Computed values

1. InGaZnO4 with an amorphous structure, Ga atom (bonded to 4 O; 3.60 Å from the defect) at an O vacancy (charge +2; the missing O was bonded to 2 In and 1 Zn; nearest metals In at 2.0 Å, In at 2.1 Å, Zn at 2.8 Å, Zn at 3.5 Å and Ga at 3.6 Å): HSE06 on r²SCAN geometries (remark: such values missed their lab check; a learned potential made the glass; includes a lasting rearrangement of the glass; the sign means little, as η is near 1) ⁷¹Ga quadrupole coupling constant (C_Q) 14.6 MHz
2. splitting of Zn(C2H5)Cl* into co-products ZnCl* and C2H5* on the (0001) face of ruthenium: harmonic transition-state theory on r²SCAN+rVV10//rev-vdW-DF2 (remark: the same calculation in rev-vdW-DF2 missed its lab check on barriers; only an estimate, as no saddle converged; a reactant or product has no intact minimum) log10(k_rev/s⁻¹) at 300 °C, per site at unit coverages -6.8
3. Si(100)-(2×1), with one H on each dimer atom, tetrakis(ethylmethylamido)hafnium adsorbed, 1.18 nm² cell: r²SCAN+rVV10 change in surface dipole moment per simulation cell upon adsorption (positive when its positive end faces outward) 0.12 e Å, zero-point energy correction to the adsorption energy 0.02 eV, entropy of adsorption in the harmonic approximation at 250 °C and 1 bar -226 J/(mol K)
4. the gas-phase reaction MgCp2(NH3) → MgCp2 + NH3: a collision-limit estimate on ωB97M(2)//PBE0-D3(BJ) (remark: not checked against measurements; at the collision or kT/h limit) upper-bound log10 k(p→∞) at 400 °C, with k in s⁻¹ 13.1